NaSbO2 (C2/c, #15); r2SCAN; nearest neighbours (Sb–O): 1.98 Å; nearest neighbours (Na–O): 2.29 Å
Zn8Ba3 (Immm, #71); r2SCAN; elastic constant (C11): 55.1 GPa; elastic constant (C12): 19.3 GPa; elastic constant (C13): 31.8 GPa; elastic constant (C22): 62.6 GPa; elastic constant (C23): 32.6 GPa; elastic constant (C33): 52.9 GPa
VCrO2Br2 (Pmm2, #25); r2SCAN+U+rVV10; quadrupole coupling size (V): 7.58 MHz; highest NQR line (V): 1.58 MHz
NpEr2Cs2S6 (C2/m, #12), 237Np Mössbauer parameters; r2SCAN+rVV10; isomer shift against NpAl2 (Np): -4 mm/s
PtRh6Ni (P4/mmm, #123); r2SCAN; reflectance (450 nm): 74 %; reflectance (550 nm): 79 %; reflectance (633 nm): 80 %; reflectance (650 nm): 80 %
C18H24N6O6S2 (P-1, #2); r2SCAN+rVV10; nearest neighbours (H–N): 1.01 Å; nearest neighbours (C–H): 1.08 Å; nearest neighbours (C–N): 1.33 Å; nearest neighbours (C–C): 1.37 Å; nearest neighbours (O–S): 1.46 Å
ThB2C (R-3m, #166); r2SCAN; elastic constant (C11): 412 GPa; elastic constant (C12): 60.4 GPa; elastic constant (C13): 94.6 GPa; elastic constant (C33): 346 GPa; elastic constant (C44): 94.0 GPa; elastic constant (C14): -0.2 GPa
TaCa2N3 (Cmce, #64); HSE06; theoretical least direct gap: 2.96 eV; theoretical band gap with spin-orbit coupling: 2.96 eV; theoretical least direct gap with spin-orbit coupling: 2.96 eV
ZnIr2RuMg2Y3 (Amm2, #38); r2SCAN; resistivity times mean free path along worst axis: 35.5 ×10⁻¹⁶ Ω m²
TlNaRb2Cl4 (P2/m, #10); HSE06; theoretical band gap: 4.70 eV
C12H11Br2CuN3 (P21); r2SCAN+rVV10; electron density of states mass: 10 m_e; effective density of conduction states at 300 K: 8.2e+20 per cm³; distance to the next conduction band of its spin: 0.00 eV; distance to the conduction bottom of the other spin: 1.15 eV; hole mass: 3.8 m_e; hole density of states mass: 3.1 m_e
Cu2Pd5V (Pbam, #55); r2SCAN; volume: 14.0 Å³/atom